Simulation summary

Sc2InYN4 (No. 65)
functional: LDA
θ_D from elastic constants: 658.0 K

K3Ag2AuF6 (No. 12)
functional: HISS+SOC
θ_D from elastic constants: 131.5 K

ordered GaAs0.2Sb0.8 (No. 44)
functional: PET-OMAD-S+D3(BJ) (machine-learned potential)
θ_D from elastic constants: 251.5 K

CaLuS2 (P4/mmm)
functional: LDA
θ_D from elastic constants: 390.5 K

In3AlGa2P6 (No. 12)
functional: PET-OMAD-S (machine-learned potential)
θ_D from elastic constants: 373.6 K

Mg3Nb2O8 (No. 12)
functional: PBEsol
θ_D from elastic constants: 521.6 K

ZnSnO3 (C2/m)
functional: PBEsol
θ_D from elastic constants: 396.8 K

Zr2ZnIn (No. 139)
functional: PBEsol
θ_D from elastic constants: 297.4 K

ZrAuGa2 (No. 123)
functional: HSE06
θ_D from elastic constants: 299.1 K

Li3H2F (No. 164)
functional: PBEsol
θ_D from elastic constants: 917.2 K

CaAg2Te2 (No. 164)
functional: PBEsol
θ_D from elastic constants: 172.2 K

LuInSb2O8 (No. 8)
functional: PBEsol
θ_D from elastic constants: 333.8 K